Simulation summary

crystal, symmetry, system, method, remark, enthalpy of formation [eV/atom], measured
Pd2B, #140, -, r2SCAN, -, -0.09, -
Nb2ReS3Se3, #8, -, HSE06, doubtful: it includes the strain energy of another functional's geometry, -0.94, -
Sb2S3, #167, -, r²SCAN-L, -, -0.23, Sb2S3 (amorphous): formation enthalpy = -147 kJ/mol (298 K)
AgMnI4, #5, -, r2SCAN, not the ground state; doubtful: it includes the strain energy of another functional's geometry, -0.59, -
CuNiAgIn, #25, -, SevenNet-0 (machine-learned potential), -, 0.01, -
Al4Se3S, #156, -, LDA, doubtful: it includes the strain energy of another functional's geometry, -0.74, -
NbTiSnS6, #156, -, PET-OMAD-S (machine-learned potential), doubtful: it includes the strain energy of another functional's geometry, -0.93, -
Sr2ZrNi3Sb4, #115, -, LDA, -, -0.56, -
Hf6AlGaN2, #38, -, LDA, doubtful: it includes the strain energy of another functional's geometry, -1.27, -
Ta2W3Nb2, #166, -, LDA, -, -0.05, -
Mg3La2LuN3O3, #12, -, PBEsol, -, -1.96, -
Zr4WN5, #166, -, SOGGA, doubtful: it includes the strain energy of another functional's geometry, -1.58, -
Sn5C4O, R-3m, -, HSE06, -, 0.93, -
Al3BN3Sb, #38, -, MACE-MPA-0 (machine-learned potential), -, -0.57, -
LiZn2GaO4, #121, -, r2SCAN, -, -1.94, -
Cr2Pd3Pt5, Pm, spins ferromagnetic, vdW-DF2, doubtful: it includes the strain energy of another functional's geometry, -0.03, -